Simulation summary

amorphous InGaZnO4, O atom (bonded to 1 In, 1 Ga and 2 Zn; to 2 In and 2 Zn without the defect; 3.63 Å from the defect) at an O vacancy (charge 0; the missing O was bonded to 2 In, 1 Ga and 1 Zn; nearest metals In at 2.1 Å, Zn at 2.2 Å, In at 2.3 Å, Ga at 2.4 Å and Zn at 3.3 Å) by HSE06 on r2SCAN geometries (remark: such values missed their lab check; a learned potential made the glass) → quadrupole coupling C_Q of ¹⁷O -1.72 MHz